Calculated properties

- Cu2K3Rb3O2 (P-4m2): DFT (PBE) (remark: doubtful: the gap is so narrow that the bands may be inverted) conduction-band effective mass 0.32 m0
- Ge5Si (P-3m1), -3% (0001) biaxial strain: r2SCAN meta-GGA energy relative to the unstrained structure 27.75 meV/atom, avg. in-plane stress (+ = tension) -6.798 GPa
- PtTe2 (Pa-3): DFT (PBEsol) (remark: doubtful) arithmetic mean of the Voigt and Reuss shear moduli 38.51 GPa, VRH-averaged elastic modulus E 103.4 GPa, stiffness matrix element C11 155.8 GPa, stiffness matrix element C12 85.67 GPa, stiffness matrix element C44 40.98 GPa, ν (Hill average) 0.342
- ordered Ga0.5Al0.5P (P3m1): GLLB-SC m_h* (harmonic average over directions) 0.368 m0